[HSE06] interfacial N dangling bond backed by three Ga, with F added, in SiO₂ on the polar faces of Al₀.₂₅Ga₀.₇₅N, 1.1 Å into the Al0.25Ga0.75N from interface 2, the N face, (000-1), of Al0.25Ga0.75N against SiO2 (remark: one site in one model; the defect moves or rebonds away from this site; the site was built around H, so may be tight; a lower structure may be missing; a nearby site is lower; a lower state of another sort isn't counted; not checked against measurements): F binding energy (positive if bound) relative to interstitial F 4.8 Å into Al₀.₂₅Ga₀.₇₅N, Fermi level at the Al₀.₂₅Ga₀.₇₅N VBM = 0.84 eV